DFT results

compound, space group, theory, bulk modulus [GPa]
Y4Pd2Ag, R-3m, DFT-PBEsol, 74
Sn5Se4, P21/c, DFT-PBEsol, 38
Hf3Se4, C2/m, DFT-PBEsol, 89
Ag2InGaSeTe3, P1, DFT-PBEsol, 49
LaInSe2, R-3m, DFT-r2SCAN, 37
Ti2PtSe6, P-31m, vdW-DF2, 28
WRuCu2, P4/mmm, MACE-MPA-0 (machine-learned potential), 243
Y2ScN3, Cmc21, DFT-PBEsol, 142